Simulation summary

GGA-PBEsol gives ordered Sn0.25Si0.75C (P-43m, #215) ((111)-plane biaxial strain: -1%) an electron effective mass m* of 0.59 m₀. revPBE gives ZrSrB4C4 (P4/m, #83) a DOS within ~0.2 eV of E_F of 0.097 states/eV per atom. PBE+U gives Ga2EuB2O7 (Cmcm, #63) a magnetization M of 0.58 Bohr magnetons per atom. rev-vdW-DF2 predicts that SnGe2C (P3m1, #156) has an a-axis length of 3.193 Å, a unit cell dimension c of 8.672 Å, a density ρ of 5.984 g/cm³ and an average nearest-neighbor distance of 2.185 Å.